1. tetragonal Ba5Sr4Mg in No. 123, (101)-oriented surface, film 12.9 angstroms in thickness: vdW-DF3-opt1 (remark: doubtful: it includes the strain energy of another functional's geometry) surface formation energy 0.48 J/m²
2. Cu8Li3Zn3 in C2/m: PET-MAD-S 1.6 (machine-learned potential) aggregate shear-wave velocity V_S 2.549 km/s, Debye characteristic temperature from elastic data 369.4 K
3. TaNb2Si2 in P4/mbm, neutral Nb vacancy, 30-atom cell: r2SCAN D(E) averaged from about 0.4 eV below to about 0.4 eV above E_F 0.409 states/eV per atom
4. tetragonal Y4RuNi3 in No. 123: PET-OMat-S (machine-learned potential) E_form -0.37 eV/atom
5. CoPtCuAl5, (110) film, about 8 Å thick, with Ti for the outermost Al: PBEsol D(E) averaged from about 0.2 eV below to about 0.2 eV above E_F 0.549 states/eV per atom
6. orthorhombic Ti3AlC in No. 63: PBEsol D(E) averaged from about 0.4 eV below to about 0.4 eV above E_F 0.689 states/eV per atom
7. hexagonal ZrTa2 in No. 194, tungsten dopant on a tantalum site (6-fold site), site fraction 1/24: r2SCAN D(E) averaged from about 0.4 eV below to about 0.4 eV above E_F 1.379 states/eV per atom
8. monoclinic Sc4NS in No. 12, boron dopant on a nitrogen site, site fraction 1/6: r2SCAN D(E) averaged from about 0.4 eV below to about 0.4 eV above E_F 0.628 states/eV per atom